At the r2SCAN level, a Ga atom (bonded to 4 O at 1.79 to 1.88 Å) in amorphous Ga-Zn oxide (Ga:Zn = 5:1) (defect-free, quenched sample 3) (remark: such values missed their lab check; a learned potential made the glass) shows a quadrupole interaction constant C_Q of the ⁷¹Ga nucleus of 14.7 MHz and a quadrupole asymmetry parameter η of 0.09.
According to r2SCAN+rVV10, AsH₃ adsorbed on amorphous Al₂O₃ with 7.2 F per nm² (adsorbed without dissociation, 0.90/nm²) (remark: not checked against measurements; one small patch, and a learned potential made the glass; the surface is metastable, as it has a lower form) has an adsorption energy (negative if bound) of -0.70 eV.
According to RPBE//rev-vdW-DF2, CH₃CH(CH₃)OH* dissociation to CH₃CH(CH₂)OH* + H* on O/Ru(0001) with 9.8 O atoms/nm² (surface cell area 1.02 nm²) (remark: the barrier may be too high, as the path starts above the reactants' lowest state; any barrier to entering the layer is left out) has a transition-state level on the energy profile, with the gas-phase reactant as zero of 1.10 eV.
At the r2SCAN+rVV10 level, one NH3 molecule in amorphous SiO_x network with stoichiometry x = 1.5 (represented by Si₄₄O₆₆) (at one cell's bottleneck, in a ring of 8 Si and 7 O atoms, centred 1.72 Å from the nearest atom of the undisturbed glass, closest contact H to O 1.90 Å, at the transition state) (remark: the glass is a bond-switching model; for the intact gas, which may also react with the glass) shows a molecular Bader charge of 0.03 e, a maximum bond length in the molecule of 1.025 Å, a largest atomic displacement u_max (glass atoms only) of 0.71 Å and a deformation energy of the glass of 2.07 eV.
According to ωB97M-V/SMD//B3LYP-D4, the TS1 structure for attack of H₃PO₄ on Si(OSiH₃)F₂-OSiH₃ (a molecular model of SiO₂) leading to Si–O cleavage in water (no further explicit waters, etchant at 1 mol/L, associative path; at this point: Si-O forms) has a Wiberg bond index of the Si–O bond to the leaving group of 0.70, an IAO partial charge of the central Si of 2.01 e, an IAO atomic charge on the departing O atom of -1.01 e and a Si-O Wiberg bond order (forming bond) of 0.23.
At the HSE06 on r2SCAN geometries level, In on Si's site at the threading edge (a-type) dislocation in SiC in P63mc (4H polytype, Burgers vector 1/3⟨11-20⟩, line along [0001], glide plane (1-100), lowest core structure found, one defect per 10.1 Å of line) (remark: not checked against measurements) shows a stable q (core site, E_F − E_V = E_g/2) of -1 e, a lowest-formation-energy charge state in the bulk crystal, E_F at midgap of -1 e, a 0/-1 charge-state transition energy at the dislocation core, referenced to the bulk valence band edge of 1.35 eV and a Fermi level above the bulk VBM at which the defect in the bulk changes between charge states 0 and -1 of 0.35 eV.
According to r2SCAN on HSE06 geometries, the point defect Ir_Ti in tetragonal strontium titanate in I4/mcm, #140 (charge +2, spin 3/2, about C1 symmetry, nucleus: O with 1 Ir at 1.92 Å, 1 Ti at 2.06 Å and 2 Sr at 2.69 to 2.72 Å, 1.92 Å from the atom with the most spin) (remark: some of the distortion may be the host's own; in a test radical the isotropic part was over 25% off the all-electron value) has a ¹⁷O A_iso of -6.81 MHz and an electron–nuclear dipolar coupling constant T for ¹⁷O (A∥ = A_iso + 2T) of 4.90 MHz.
At the r2SCAN+rVV10 level, the ligand transfer O* + CF4 → O-CF3* + F*, which hands F to a top In atom (originally bonded to 5 O) on clean In₂O₃(111) surface of the bixbyite phase (1.78 nm² surface cell) (remark: not checked against measurements) shows an adsorption energy before reaction (negative if bound) of -0.36 eV.